a single Cu adatom on uncoated GaAs(110) was studied in rev-vdW-DF2 (remark: the same calculation in r2SCAN+rVV10 missed its lab check on barriers; the adatom is metastable, as it's lower once it enters or rearranges the surface), where its hopping diffusion barrier E_hop along the next-easiest direction after the easiest equals 0.379 eV.